Calculated properties

Tc substituting for Hf in monoclinic hafnium oxide (charge -1, spin 1, about C1 symmetry, nucleus: Hf with 7 O at 2.04 to 2.24 Å, 3.33 Å from the atom with the most spin) was studied in PBEsol on HSE06 geometries, where its Voronoi spin population of the atom equals 0.005 electrons.

Within PBEsol on HSE06 geometries, the complex formed by a Si-on-C antisite defect and Ti substituting for Si in 4H-silicon carbide (4H polytype, charge +3, spin 1/2, on the quasi-cubic site of C and the quasi-cubic site of Si, about Cs symmetry, nucleus: Si with 3 C at 1.78 to 1.88 Å and 1 Ti at 2.25 Å, 2.25 Å from the atom with the most spin) (remark: the ground state is unsure) is found to have a Voronoi spin population of the atom of -0.007 electrons.

Within r²SCAN on HSE06 geometries, a vacancy of Si next to interstitial Li in diamond cubic Si [Fd-3m] (charge +1, spin 1, about C3v symmetry, nucleus: Si with 4 Si at 2.35 to 2.36 Å, 5.78 Å from the atom with the most spin, mean of 6 alike) is found to have a Voronoi spin population of the atom of 0.016 electrons.

Ni substituting for Zr in monoclinic zirconia [P2<sub>1</sub>/c] (charge -2, spin 1, about C1 symmetry, nucleus: Ni with 5 O at 1.98 to 2.27 Å, part of the defect and with the most spin) was studied in hybrid DFT (HSE06), where its Voronoi spin population of the atom equals 1.767 electrons, its s-projected spin magnetization within the atom's PAW sphere equals 0.003 electrons, its p-orbital spin population in the atom's PAW sphere equals 0.004 electrons and its d-projected spin magnetization within the atom's PAW sphere equals 1.737 electrons.

Cr on Hf's site in HfZrO4 [Pc] (polar orthorhombic phase, Hf and Zr in alternate (001) planes, charge -1, spin 3/2, about C1 symmetry, nucleus: Zr with 7 O at 2.04 to 2.27 Å, 3.36 Å from the atom with the most spin) was studied in hybrid DFT (HSE06), where its Voronoi spin population of the atom equals 0.002 electrons, its s-projected spin magnetization within the atom's PAW sphere equals 0.001 electrons and its d-projected spin magnetization within the atom's PAW sphere equals 0.001 electrons.

Mo substituting for Ti in rutile titanium dioxide (charge -1, spin 3/2, about D2h symmetry, nucleus: Mo with 6 O at 2.05 to 2.06 Å, part of the defect and with the most spin) was studied in r²SCAN on HSE06 geometries, where its Voronoi spin population of the atom equals 2.012 electrons.